Calculated properties

Within rVV10, ordered Bi$_{2}$Te$_{1.5}$S$_{1.5}$ in Pmn2$_{1}$, #31 (+0.75% [010]/[100] shear strain) is found to have a lowest Γ-point phonon frequency excluding acoustic modes (imaginary reported as negative) of 11.21 1/cm.

Within PET-MAD-S 1.6 (machine-learned potential), Mg$_{2}$Y$_{2}$CuAu$_{3}$ in I4mm, #107 is found to have a shear modulus (VRH average) of 28.87 GPa, an E$_{VRH}$ of 76.77 GPa, an elastic constant C$_{11}$ of 123.8 GPa, an elastic constant C$_{12}$ of 33.89 GPa, an elastic constant C$_{13}$ of 60.57 GPa and an elastic constant C$_{33}$ of 122.2 GPa.

Within rev-vdW-DF2+SOC, VOsPt$_{2}$ in P4/mmm, #123 is found to have a density of states within about 0.2 eV of the Fermi energy of 0.936 states/eV per atom, a largest local spin magnetic moment μ$_{spin}$ of 0.412 μ_B and a maximum absolute m$_{orb}$ over all atomic sites of 0.018 μ_B.

Within hybrid DFT (HSE06), Ag$_{4}$SnSb in P4mm, #99 is found to have a V/N of 20.9 Å³ per atom.